Computed values

formula	symmetry	system	theory	E_vac − E_VBM [eV]
anatase-type ZrO2(1 1 0)	I4_1/amd, tetragonal	7.1 Å film	PBE	5.90